SnInNb<sub>6</sub> (Pm-3) by MS2 (remark: doubtful: the cell and its end members may not have kept one structure) -> excess enthalpy over a mechanical mixture of Pm-3n Nb<sub>3</sub>Sn and Pm-3n Nb<sub>3</sub>In 1.419 meV per atom